compound	method	result
CH3CH(CH3)NC(CH2)NCH(CH3)CH3/NiSi2(111) (Si-terminated)	rev-vdW-DF2	shortest bond from adsorbate C to surface Si 1.91 Å; shortest bond from adsorbate C to surface Ni 2.11 Å; shortest bond from adsorbate N to surface Si 1.73 Å; longest C-C bond length within the adsorbate 1.55 Å; longest C-N bond length within the adsorbate 1.48 Å
CH3C(CH)N adsorbed on the Si-terminated (10-11) surface of hexagonal MoSi2	rev-vdW-DF2	shortest bond from adsorbate C to surface Si 1.86 Å; shortest bond from adsorbate C to surface Mo 2.48 Å; shortest bond from adsorbate N to surface Si 1.76 Å; shortest bond from adsorbate N to surface Mo 2.17 Å; longest C-H bond length within the adsorbate 1.10 Å; longest C-C bond length within the adsorbate 1.51 Å
CHCHCHC(C)C* on Ni/Si-terminated NiSi(111)	rev-vdW-DF2	shortest bond from adsorbate C to surface Si 1.83 Å; shortest bond from adsorbate C to surface Ni 1.88 Å; longest C-C bond length within the adsorbate 1.50 Å; C-H bond length within the adsorbate 1.10 Å
HCN on the Si-terminated C49-TiSi2(021) surface (a < c < b)	rev-vdW-DF2	shortest bond from adsorbate C to surface Si 1.91 Å; shortest bond from adsorbate C to surface Ti 2.21 Å; shortest bond from adsorbate N to surface Si 1.81 Å; shortest bond from adsorbate N to surface Ti 2.16 Å; C-H bond length within the adsorbate 1.10 Å; C-N bond length within the adsorbate 1.39 Å
ring-closed C(CH2CH3)CH2CH2CHCH adsorbed on the silicon-terminated (111) face of CoSi2	rev-vdW-DF2	shortest bond from adsorbate C to surface Si 1.98 Å; longest C-C bond length within the adsorbate 1.55 Å
surface ring cyclo[CH(SiH3)CHCHCHCH] on Si-terminated PtSi(011) (in the setting with b < a < c)	rev-vdW-DF2	shortest bond from adsorbate C to surface Si 1.94 Å; Si-H bond length within the adsorbate 1.49 Å; Si-C bond length within the adsorbate 1.90 Å; longest C-C bond length within the adsorbate 1.57 Å